Simulation summary

the H-transfer step from adsorbed Mo(CH<sub>2</sub>CHCHCH<sub>2</sub>)<sub>2</sub> to the Mo(110) surface, Mo(CH<sub>2</sub>CHCHCH<sub>2</sub>)<sub>2</sub>* → Mo(CH<sub>2</sub>CHCHCH<sub>2</sub>)(CH<sub>2</sub>CHCHCH)* + H* was studied in harmonic transition-state theory on optB88-vdW//rev-vdW-DF2 (remark: the same calculation in rev-vdW-DF2 missed its lab check on barriers; the barrier may be far too high, as the path may not begin at the reactant's lowest pose), where its log10 k<sub>fwd</sub> (s⁻¹) at 200 °C equals 4.1, its log10 k<sub>fwd</sub> (s⁻¹) at 300 °C equals 5.7, its log10 k<sub>fwd</sub> (s⁻¹) at 400 °C equals 6.8 and its log10 k<sub>b</sub> (s⁻¹ per site, unit coverages) at 300 °C equals 1.8. the reaction ZnF* + H* → Zn* + HF* on Ru(0001) was studied in harmonic transition-state theory on RPBE//rev-vdW-DF2 (remark: the saddle is only one stage's, and another may be higher; DFT didn't follow the whole path), where its log10 of the forward rate constant in s⁻¹ at 200 °C, per site at unit coverages equals 0.7, its log10 of the forward rate constant in s⁻¹ at 300 °C, per site at unit coverages equals 2.8, its log10 of the forward rate constant in s⁻¹ at 400 °C, per site at unit coverages equals 4.4 and its log10 k<sub>b</sub> (s⁻¹ per site, unit coverages) at 300 °C equals 11.8.